Simulation summary

formula; space group; case; experimental value; method; remark; result
Lu3RhS6; Fdd2, #43; -; -; r2SCAN+rVV10; -; atomic volume 21.9 Å³/atom
HoGa2; Imma; (103) surface; -; DFT-r2SCAN; on (103), next to Ga and Ho; "dissociation barrier of adsorbed H2 (r2SCAN) 0.24 eV; TS energy for H2 bond scission calculated with the r2SCAN meta-GGA 0.00 eV; r²SCAN co-adsorption energy of adjacent H2 fragments -0.65 eV"
8H-SiC; P63mc; -; SiC (6H, P63mc): hole mass = 1 m_e; DFT-r2SCAN; -; "energy separation to the next conduction band at the CBM 0.35 eV; minimum energy spacing between the highest and second-highest valence bands near the band edge 0.00 eV; effective hole mass m_h* along the direction of smallest mass 1.15 mₑ; m_h* along the heaviest direction 1.49 mₑ; energy separation between the VBM and the opposite-spin valence band edge 0.00 eV; vertical energy spacing from the valence band edge to the next band below 0.00 eV"
Zr4Ge2Bi; Cmce, #64; -; -; DFT-r2SCAN; -; E_f -0.79 eV/atom
SrCaBe2O4; P21; -; -; r2SCAN+rVV10; -; magnetic moment per atom 0.00 μ_B/atom
CrB2O6; I-42m, #121; -; -; r2SCAN+rVV10; -; "modulus of elasticity in shear 32 GPa; elastic modulus (E) 68 GPa"
Na2Li4VSbS8; P-42m; -; -; r2SCAN+rVV10; -; magnetic moment per atom 0.00 μ_B/atom
BaSr2Cu2Cd2P4; P-3; -; -; DFT-HSE06; -; magnetic moment per atom 0.00 μ_B/atom
LiYCo12Ni8AlB6; F-43m; -; -; DFT-r2SCAN; -; "density 7.79 g/cc; formation energy ΔE_cp relative to the most competing phases 37 meV/atom; atomisation energy per atom 5.09 eV/atom; density of states at the Fermi level 0.67 per eV per atom"
LiMgAlO3; P3_112, #151; -; -; DFT-r2SCAN; -; bulk modulus B 168 GPa
HfZr3TiTcSe12; P1, #1; -; -; r2SCAN+rVV10; -; E_f -1.30 eV/atom
Li2Ni2Al3; I4/mmm, #139; -; -; DFT-r2SCAN; -; "modulus of elasticity in shear 46 GPa; elastic modulus (E) 107 GPa"